Compound  Case  Functional  Mean NN distance [Å]  Distance between the outermost atomic planes [Å]  Nearest-neighbour separation between a substitutional atom and the host film [Å]
Mo1 Nb3 Ru2  thin film exposing the (010) face, film thickness ~13 Å, {110}-oriented with respect to the parent cubic axes, Rh in place of the outermost Ru  GGA-PBEsol  2.695  11.20  2.630